A C atom (in a molecule with no bond to the surface; bonded to H, 2 C and Hf; one of 10 alike) of intact adsorbed HfCp2Cl2 on amorphous SiO2 with 4.1 OH per nm² (coverage 0.69 per nm²) was studied in r2SCAN+rVV10 (remark: one small patch, and a learned potential made the glass; the surface is metastable, as it has a lower form), where its length of the C–H bond equals 1.08 Å, its shortest C–C bond length equals 1.41 Å, its largest bond length d(C–C) equals 1.42 Å, its length of the C–Hf bond equals 2.49 Å and its vertical distance above the highest heavy atom of the adsorbate-free surface equals 0.8 Å.
Within r2SCAN+rVV10, a C atom (bonded to 3 H and S) of intact adsorbed MeSH on Mo(110)-(2×1) with 0.5 ML of O in threefold hollow sites (surface coverage 0.89 nm⁻²) (remark: at best metastable, as a reacted form is lower) is found to have a length of the C–H bond of 1.09 Å, a length of the C–S bond of 1.81 Å and a vertical distance above the highest heavy atom of the adsorbate-free surface of 2.2 Å.
A C atom (bonded to H and 2 C; one of 5 alike) of intact adsorbed aniline on amorphous Al2O3 with 7.2 F per nm² (coverage 0.90 per nm²) was studied in r2SCAN+rVV10 (remark: one small patch, and a learned potential made the glass; the surface is metastable, as it has a lower form; a bond of the surface opens), where its length of the C–H bond equals 1.08 Å, its length of the C–C bond equals 1.39 Å and its vertical distance above the highest heavy atom of the adsorbate-free surface equals 1.0 Å.
Within r2SCAN+rVV10, a C atom (in C6H19N2Si, which has no bond to the surface; bonded to 3 H and Si; C-Si 1.84 Å) of reacted SiMe2(NMe2)2 (turned into C6H19N2Si (with H from the slab, with no bond to the surface)) on Ru(0001) slab with H adatoms in threefold fcc sites at full monolayer coverage (surface coverage 0.99 nm⁻²) (remark: other products may be lower) is found to have a length of the C–H bond of 1.09 Å and a vertical distance above the highest heavy atom of the adsorbate-free surface of 3.9 Å.
A C atom (in C3H9Si; bonded to 3 H and Si; one of 3 alike) of reacted SiMe3F (split into C3H9Si (on Si) and F (on Si)) on bare Si(100), with buckled dimers (p(2×2)) (coverage 0.85 per nm²) was studied in r2SCAN+rVV10 (remark: other products may be lower), where its length of the C–H bond equals 1.09 Å, its length of the C–Si bond equals 1.87 Å and its vertical distance above the highest heavy atom of the adsorbate-free surface equals 2.8 Å.